Simulation summary

At the r²SCAN+rVV10 with HSE06 band edges level, a Cd-for-Sb substitution (CdSb) in rhombohedral Sb2Te3 (space group R-3m, No. 166) (chemical potentials referenced to the elemental phases) (remark: an unsure finite-size correction; not checked against measurements) shows a defect formation energy E^f for a mid-gap Fermi level of -0.76 eV and a thermodynamically stable charge state at EF = E_VBM + Eg/2 of -1 e.
At the r²SCAN with HSE06 band edges level, Y on Al's site in InAlP2 (space group P-4m2) (with the pure elements as reservoirs) (remark: not checked against measurements) shows a defect formation energy E^f for a mid-gap Fermi level of -0.51 eV and a thermodynamically stable charge state at EF = E_VBM + Eg/2 of 0.00 e.
According to hybrid DFT (HSE06), a Sn-for-Al substitution (SnAl) in Ga3AlP4 (space group P-43m, No. 215) (ordered compound, μi set to the pure elements) (remark: not checked against measurements) has a defect formation energy E^f for a mid-gap Fermi level of 1.69 eV, a thermodynamically stable charge state at EF = E_VBM + Eg/2 of 1 e and an energy of formation for net charge +1 with the electron chemical potential at the VBM of 0.55 eV.
At the r²SCAN+rVV10 with HSE06 band edges level, interstitial Pd in orthorhombic Sb2Se3 (space group Pnma) (with the pure elements as reservoirs) (remark: a lower state may be missing; not checked against measurements) shows a defect formation energy E^f for a mid-gap Fermi level of 0.41 eV and a thermodynamically stable charge state at EF = E_VBM + Eg/2 of 0.00 e.
At the rev-vdW-DF2 with HSE06 band edges level, an Au-for-Sb substitution (AuSb) in stibnite Sb2S3 (space group Pnma, No. 62) (substitutional on Wyckoff site 4c, surrounded by 6 sulfur atoms at a mean 2.84 Å, atoms taken from and returned to the pure elements) (remark: not checked against measurements) shows a defect formation energy E^f for a mid-gap Fermi level of 1.31 eV and a thermodynamically stable charge state at EF = E_VBM + Eg/2 of -2 e.
According to rev-vdW-DF2 with HSE06 band edges, Pt on Hf's site in HfSiO4 (space group I41/amd) (with the pure elements as reservoirs) (remark: not checked against measurements) has a defect formation energy E^f for a mid-gap Fermi level of 12.13 eV and a thermodynamically stable charge state at EF = E_VBM + Eg/2 of -1 e.
According to r²SCAN+rVV10 with HSE06 band edges, a Mn interstitial defect (Mn_i) in rhombohedral Bi2Se3 (space group R-3m, No. 166) (chemical potentials referenced to the elemental phases) (remark: a lower state may be missing; not checked against measurements) has a defect formation energy E^f for a mid-gap Fermi level of -1.14 eV and a thermodynamically stable charge state at EF = E_VBM + Eg/2 of 2 e.
According to r²SCAN with HSE06 band edges, C on Al's site in GaAl3P4 (space group P-43m) (an ordered alloy, with the pure elements as reservoirs) (remark: not checked against measurements) has a defect formation energy E^f for a mid-gap Fermi level of 4.97 eV and a thermodynamically stable charge state at EF = E_VBM + Eg/2 of 1 e.
At the r²SCAN+rVV10 with HSE06 band edges level, a Mn-for-Mg substitution (MnMg) in MgZnSe2 (space group P-4m2, No. 115) (ordered compound, μi set to the pure elements) (remark: not checked against measurements) shows a defect formation energy E^f for a mid-gap Fermi level of 0.98 eV and a thermodynamically stable charge state at EF = E_VBM + Eg/2 of 0.00 e.
At the rev-vdW-DF2 with HSE06 band edges level, a Fe-for-Al substitution (FeAl) in GaAlSb2 (space group P-4m2, No. 115) (ordered compound, μi set to the pure elements) (remark: not checked against measurements) shows a defect formation energy E^f for a mid-gap Fermi level of 1.91 eV and a thermodynamically stable charge state at EF = E_VBM + Eg/2 of -1 e.
At the hybrid DFT (HSE06) level, Pb on Zn's site in MgZn7Se8 (space group F-43m) (an ordered alloy, on the 4b site with 4 Se neighbours at a mean 2.47 Å, with the pure elements as reservoirs) (remark: not checked against measurements) shows a defect formation energy E^f for a mid-gap Fermi level of 1.97 eV, a thermodynamically stable charge state at EF = E_VBM + Eg/2 of 0.00 e, an energy of formation for net charge +2 with the electron chemical potential at the VBM of 0.54 eV, an energy of formation for net charge +1 with the electron chemical potential at the VBM of 0.96 eV and an energy of formation for net charge 0 with the electron chemical potential at the VBM of 1.97 eV.
According to rev-vdW-DF2 with HSE06 band edges, a W-for-Ba substitution (WBa) in rhombohedral BaTiO3 (space group R3m, No. 160) (chemical potentials referenced to the elemental phases) (remark: not checked against measurements) has a defect formation energy E^f for a mid-gap Fermi level of 3.43 eV and a thermodynamically stable charge state at EF = E_VBM + Eg/2 of 4 e.
According to rev-vdW-DF2 with HSE06 band edges, a Mo interstitial defect (Mo_i) in cristobalite-like GeSe2 (space group I-42d, No. 122) (chemical potentials referenced to the elemental phases) (remark: a lower state may be missing; not checked against measurements) has a defect formation energy E^f for a mid-gap Fermi level of 1.25 eV and a thermodynamically stable charge state at EF = E_VBM + Eg/2 of 0.00 e.
At the rev-vdW-DF2 with HSE06 band edges level, a B-for-S substitution (BS) in Zn4SeS3 (space group P-43m, No. 215) (ordered compound, μi set to the pure elements) (remark: not checked against measurements) shows a defect formation energy E^f for a mid-gap Fermi level of 5.50 eV and a thermodynamically stable charge state at EF = E_VBM + Eg/2 of -1 e.
According to rev-vdW-DF2 with HSE06 band edges, an Ag-for-Cd substitution (AgCd) in Mg3CdTe4 (space group P-43m, No. 215) (ordered compound, μi set to the pure elements) (remark: not checked against measurements) has a defect formation energy E^f for a mid-gap Fermi level of 1.09 eV and a thermodynamically stable charge state at EF = E_VBM + Eg/2 of -1 e.
According to hybrid DFT (HSE06), a Ca-for-In substitution (CaIn) in In3AlAs4 (space group P-43m, No. 215) (ordered compound, μi set to the pure elements) (remark: not checked against measurements) has a defect formation energy E^f for a mid-gap Fermi level of -0.08 eV, a thermodynamically stable charge state at EF = E_VBM + Eg/2 of -1 e and an energy of formation for net charge -1 with the electron chemical potential at the VBM of 0.43 eV.
At the rev-vdW-DF2 with HSE06 band edges level, an Ar interstitial defect (Ar_i) in zinc-blende CdTe (chemical potentials referenced to the elemental phases) (remark: a lower state may be missing; not checked against measurements) shows a defect formation energy E^f for a mid-gap Fermi level of 1.69 eV and a thermodynamically stable charge state at EF = E_VBM + Eg/2 of 0.00 e.
According to r²SCAN with HSE06 band edges, a Mo interstitial defect (Mo_i) in zinc-blende ZnS (space group F-43m, No. 216) (chemical potentials referenced to the elemental phases) (remark: a lower state may be missing; not checked against measurements) has a defect formation energy E^f for a mid-gap Fermi level of 4.39 eV and a thermodynamically stable charge state at EF = E_VBM + Eg/2 of 1 e.
According to r²SCAN+rVV10 with HSE06 band edges, a Ca-for-Hf substitution (CaHf) in CdI2-type HfS2 (chemical potentials referenced to the elemental phases) (remark: not checked against measurements) has a defect formation energy E^f for a mid-gap Fermi level of 2.07 eV and a thermodynamically stable charge state at EF = E_VBM + Eg/2 of -2 e.